DFT results

At the rSCAN level, antifluorite Sr₂Si (-1.6% isotropic strain within the (001) plane) shows a theoretical energy band gap of 0.3 eV. At the evGW0@r2SCAN level, sodalite-type MgO shows a theoretical energy band gap of 5.6 eV. As measured, MgO (rock-salt, Fm-3m) has a band gap of 7.8 eV (approximate). At the r²SCAN level, KLi2As in R-3m shows a theoretical energy band gap of 0.9 eV. According to LDA, CuAu in Pmma has a theoretical energy band gap of 0.0 eV. According to HSEsol, In3GaPSb3 in R3m (at 0.5 GPa) has a theoretical energy band gap of 0.0 eV. According to r²SCAN, Ta₅Mn intermetallic in P4/mmm, tetragonal has a theoretical energy band gap of 0.0 eV. According to HSE, K₂AuBrCl₃ in Amm2, orthorhombic (remark: doubtful: a missing or small moment may come from starting with too little spin, or none) has a theoretical energy band gap of 0.0 eV. At the r2SCANh level, the magnesium gallium tin nitride MgGa₂SnN₄ in I4̄2m, tetragonal shows a theoretical energy band gap of 2.3 eV. At the HSE12s level, KLiBe2P2 in P-3m1 shows a theoretical energy band gap of 2.1 eV. According to HSE, Mo₃Cr intermetallic in Immm, orthorhombic (+2% isotropic strain within the (001) plane) has a theoretical energy band gap of 0.0 eV. According to HSE, CuAgZnSiSTe3 in P1 (+0.8% biaxial strain in the (001) plane) has a theoretical energy band gap of 1.1 eV. At the HSE level, rock-salt TiN in Fm-3m (+2% biaxial strain in the (111) plane, other dimensions held) shows a theoretical energy band gap of 0.0 eV. In experiments on unstrained TiN (rock-salt (B1), Fm-3m), the band gap is 0 eV (a metal, no gap). At the r²SCAN level, ordered AlP₀.₅Sb₀.₅ in Pmn2₁, orthorhombic (in the unit cell of Ga₂PSb) shows a theoretical energy band gap of 0.8 eV. According to LDA, MgB2F8 in C2/m has a theoretical energy band gap of 7.7 eV. According to HSE, chalcopyrite CuGaTe₂ in I4̄2d, tetragonal has a theoretical energy band gap of 1.3 eV. Experiment gives it a band gap of 1.24 eV (chalcopyrite). According to PBE0-1/3, Ag₂HgSnS₃Se in Cm, monoclinic (+2% [010] uniaxial strain) has a theoretical energy band gap of 2.0 eV.